First-principles data

A neutral Si antisite on the Co site in fluorite-type cobalt disilicide in Fm-3m, no. 225 (24-atom host supercell, Si-rich regime) was studied in PBEsol (remark: doubtful: it includes the strain energy of another functional's geometry), where its defect formation enthalpy ΔHf equals 0.33 eV.
Within MACE-MPA-0 (machine-learned potential), a neutral Ta vacancy in AlTaCSi in R3m (28-atom cell, from the pure elements) is found to have a defect formation enthalpy ΔHf of 2.62 eV.
A neutral Ge-site vacancy in Ni2ZnGe in Fm-3m, no. 225 (32 atoms per supercell, pure elements as reference) was studied in LDA (remark: doubtful: it includes the strain energy of another functional's geometry), where its defect formation enthalpy ΔHf equals 1.90 eV.
A neutral N interstitial in InGa3Al2N6 in Cm, no. 8 (24 atoms per supercell, pure elements as reference) was studied in PBE, where its defect formation enthalpy ΔHf equals 3.90 eV.
A neutral H interstitial in WMo3Se5Te3 in P3m1 (36-atom cell, from the pure elements) was studied in vdW-DF-C09 (remark: doubtful: it includes the strain energy of another functional's geometry), where its defect formation enthalpy ΔHf equals 0.54 eV.
A neutral O-site vacancy (site 3 of 3) in HfSi3O8 in C2/m, no. 12 (24 atoms per supercell, pure elements as reference) was studied in PBE (remark: doubtful: it includes the strain energy of another functional's geometry), where its defect formation enthalpy ΔHf equals 5.74 eV.
A neutral Te-site vacancy in TaSTe in I-4m2, no. 119 (24 atoms per supercell, pure elements as reference) was studied in PBEsol, where its defect formation enthalpy ΔHf equals 1.44 eV.
Within PBEsol, a neutral As antisite on the In site (next to 1 As and 3 Sb) in ordered In0.6Ga0.4As0.6Sb0.4 in Cm, no. 8 (30 atoms per supercell, pure elements as reference) is found to have a defect formation enthalpy ΔHf of 1.06 eV.
Within rev-vdW-DF2, a neutral Nb-on-Fe antisite in FeNbSe4 in P-6m2 (24-atom cell, from the pure elements) is found to have a defect formation enthalpy ΔHf of -1.89 eV.
Within vdW-DF-C09, a neutral S antisite on the Pt site in SnPtS4 in Imma, no. 74 (24 atoms per supercell, pure elements as reference) is found to have a defect formation enthalpy ΔHf of 1.96 eV.
Within SevenNet-l3i5 (machine-learned potential), a neutral N-site vacancy (site 1 of 2) in beta-trigermanium tetranitride in P63/m, no. 176 (28-atom host supercell, N-rich regime) is found to have a defect formation enthalpy ΔHf of 2.10 eV.
Within rev-vdW-DF2, a neutral Hg vacancy in HgZnSSe in R3m (28-atom cell, from the pure elements) (remark: doubtful: it includes the strain energy of another functional's geometry) is found to have a defect formation enthalpy ΔHf of 1.86 eV.
A neutral Sc-site vacancy (site 1 of 3) in ordered Sc0.6In0.2Al0.2N in Imm2, no. 44 (30 atoms per supercell, pure elements as reference) was studied in PBE, where its defect formation enthalpy ΔHf equals 8.40 eV.
Within PBE+D3, a neutral Li interstitial in ordered CdS0.2Se0.8 in Imm2, no. 44 (30 atoms per supercell, pure elements as reference) (remark: doubtful: it includes the strain energy of another functional's geometry) is found to have a defect formation enthalpy ΔHf of -0.56 eV.
Within SevenNet-0+D3(BJ) (machine-learned potential), a neutral Ga antisite on the In site (site 3 of 3) in ordered In0.75Ga0.25Se in P3m1, no. 156 (32 atoms per supercell, pure elements as reference) is found to have a defect formation enthalpy ΔHf of -0.12 eV.
A neutral Y-site vacancy in YScFe4 in F-43m, no. 216 (24 atoms per supercell, pure elements as reference) was studied in MACE-MPA-0 (machine-learned potential), where its defect formation enthalpy ΔHf equals 2.44 eV.